DFT results

Within DFT-LDA, AgCu6 (space group C2/m) is found to have a density of states within about 0.2 eV of the Fermi energy of 0.285 states/eV per atom.
Within WC, the (010) surface of TiSi (space group Cmmm) (16.4 Å thick film) is found to have a density of states within about 0.2 eV of the Fermi energy of 0.647 states/eV per atom.
Within DFT-LDA, the (001) surface of TiW (space group P2_1/m) (20.5 Å thick film) is found to have a density of states within about 0.2 eV of the Fermi energy of 1.288 states/eV per atom.
Within DFT (PBE), the (001) surface of B20 NiSi (space group P2_13) (4.5 Å thick film) is found to have a density of states within about 0.2 eV of the Fermi energy of 0.414 states/eV per atom.
Within DFT (PBEsol), the (110) surface of Ta (space group Im-3m) (9.3 Å film) is found to have a density of states within about 0.2 eV of the Fermi energy of 1.287 states/eV per atom.
The (0001) surface of hcp Mg (15.4 Å thick film) was studied in DFT (PBEsol) (remark: doubtful: the k-mesh, or the interpolation on it, may be too coarse), where its density of states within about 0.2 eV of the Fermi energy equals 0.460 states/eV per atom.
Within DFT (PBE), the (11-20) surface of LaCu2 (space group P6/mmm) (10.7 Å thick film) is found to have a density of states within about 0.2 eV of the Fermi energy of 0.817 states/eV per atom.
The (010) surface of Ti3MoN2 (space group Imm2) (6.2 Å thick film) was studied in DFT (PBEsol), where its density of states within about 0.2 eV of the Fermi energy equals 0.995 states/eV per atom.
FeCo2Pt (space group Pmmm) was studied in DFT (PBE), where its density of states within about 0.2 eV of the Fermi energy equals 0.973 states/eV per atom, its average electron speed at the Fermi level equals 2.983 10⁵ m/s, its near-EF spin polarization equals -53.70 % and its maximum site-projected spin moment equals 2.675 Bohr magnetons.
Within WC, the (100) surface of BaMgSi (space group P4/nmm) (9.2 Å thick film) is found to have a density of states within about 0.2 eV of the Fermi energy of 0.250 states/eV per atom.
PdNiGeSi (space group Pmn21) was studied in rSCAN, where its density of states within about 0.2 eV of the Fermi energy equals 0.257 states/eV per atom.
Within DFT (PBE), B20 CrSi is found to have a density of states within about 0.2 eV of the Fermi energy of 1.038 states/eV per atom.